Calculated properties

When grain boundary diffusion of Si along the Σ5 (310)[001] symmetric tilt grain boundary in fcc Cu is calculated with RPBE (remark: the same calculation in r2SCAN missed its lab check), the migration barrier of the pair of substitutional Si and a vacancy on Cu sites (along [001]) is 0.64 eV, the migration barrier of the pair of substitutional Si and a vacancy on Cu sites (along [1-30]) is 0.89 eV, the migration barrier of the Si interstitial or interstitialcy (along [001]) is 0.44 eV and the migration barrier of the Si interstitial or interstitialcy (along [1-30]) is 0.93 eV.

We ran ωB97X-D3(BJ) on gaseous GaHMeCl (name: chlorohydrido(methyl)gallium) and found that its Hirshfeld charge on the Ga atom is 0.49 e, its Hirshfeld charge on the lone H on the central Ga is -0.11 e, its Hirshfeld charge on the methyl ligand is -0.12 e and its Hirshfeld charge on the Cl atom is -0.26 e.

When Ag_Si in β-trisilicon tetranitride (total spin moment of 3 μB in the 0 charge state and 2 μB in the -1 charge state) is calculated with HISS, the mass-weighted displacement ΔQ between the charge states (0/-1) is 0.91 amu^½ Å and the largest displacement of an atom between the charge states (0/-1) is 0.08 Å.

When OH-terminated a-Ta2O5 with 0.8 HF/nm² adsorbed (rearranged structure) (1.27 nm² slab cell) is calculated with rev-vdW-DF2//r2SCAN+rVV10 (remark: one patch of a glass that a learned potential made), the shift of the vacuum level from the unmodified surface (against the potential deep in the slab) is 0.31 eV.